Simulation summary

With DFT (PBE), we obtain for the point defect N(O) in cubic perovskite strontium zirconate (16.7% N doping) a total spin moment ms of the cell of 1 μ_B and a highest spin moment of any atom of 0.590 μ_B.
With WC, we obtain for the point defect Al(Si) in GeSi2O6 (C2, no. 5) (1/8 substitution) a total spin moment ms of the cell of 1 μ_B and a highest spin moment of any atom of 0.224 μ_B.